[r²SCAN+DMFT at 600 K with a fixed double counting, paramagnetic] Al6 Fe1 Ge2 (P6̄2m): PM-state E_gap (DMFT) = 0.0 eV, m*/m_band (DMFT) = 1.12, DMFT Sommerfeld coefficient per mole of formula units = 6.1 mJ/(mol K²), max. local √⟨m_z²⟩ (DMFT) = 1.58 μ_B, largest PM-state long-lived site magnetic moment along one axis calculated with DMFT = 0.14 μ_B